crystal  symmetry  functional  remark  enthalpy of mixing ΔH_mix from the I41md end members NbP and TaP [meV atom⁻¹]
TaNb3P4  No. 5  hybrid DFT (HSE06)  doubtful: it includes the strain energy of another functional's geometry  -0.809